Calculated properties

## clean Ir(111), surface Ir atom (bonded to 9 Ir, and to C of the adsorbate; 0.1 Å above the adsorbate-free surface's top heavy atom; one of 2 alike) beside reacted GaMe3 (split into CH3Ga (on Ir) and 2 × CH3 (on Ir)), coverage 0.98 per nm²
r2SCAN+rVV10 results
remark: other products may be lower
Ir-Ir bond length (min): 2.70 Å
longest Ir–Ir bond: 2.78 Å
Ir(surface)-C(adsorbate) bond distance: 2.11 Å